{"formula": "Ti2Mo4Si5", "sg": "C2/c", "xc": "r²SCAN", "a [Å]": 9.219, "b-axis lattice constant [Å]": 16.34, "unit-cell parameter c [Å]": 5.033}
{"formula": "Zr₅Pb₃Se", "sg": "P6₃/mcm", "case": "S-on-Se substitution, 1 of 4 replaced", "xc": "r²SCAN", "a [Å]": 8.696, "unit-cell parameter c [Å]": 6.108, "⟨d⟩ from the doped site to its 8 NNs [Å]": 2.749, "lattice volume change on a per-atom basis [%]": -0.585}
{"formula": "YScB₄", "sg": "P6/mmm", "case": "Hf-on-Y substitution, 1 of 9 replaced", "xc": "r²SCAN", "a [Å]": 3.207, "unit-cell parameter c [Å]": 7.366, "⟨d⟩ from the doped site to its 12 NNs [Å]": 2.646, "lattice volume change on a per-atom basis [%]": -1.112}
{"formula": "geikielite (magnesium titanium trioxide)", "sg": "R3̄", "case": "Be-on-Mg substitution, 1 of 8 replaced", "xc": "r²SCAN", "a [Å]": 5.021, "unit-cell parameter c [Å]": 13.97, "⟨d⟩ from the doped site to its 6 NNs [Å]": 2.248, "lattice volume change on a per-atom basis [%]": -0.621}
{"formula": "Ta₂Pt₉Al", "sg": "P4/mmm", "xc": "r²SCAN", "a [Å]": 3.947, "unit-cell parameter c [Å]": 11.85}
{"formula": "cubic Laves phase LaAl2", "sg": "Fd-3m", "xc": "r²SCAN", "a [Å]": 8.131, "experiment": "a = 8.13 Å (MgCu2 type)"}
{"formula": "ZrTa₂Si₂", "sg": "P4/mbm", "case": "Ti-on-Zr substitution, 1 of 6 replaced", "xc": "r²SCAN", "a [Å]": 6.840, "unit-cell parameter c [Å]": 3.484, "⟨d⟩ from the doped site to its 4 NNs [Å]": 2.664, "lattice volume change on a per-atom basis [%]": -1.128}
{"formula": "Ca₂AgZn₃Sn₄", "sg": "C222", "xc": "PBEsol", "a [Å]": 6.320, "b-axis lattice constant [Å]": 6.345, "unit-cell parameter c [Å]": 11.48}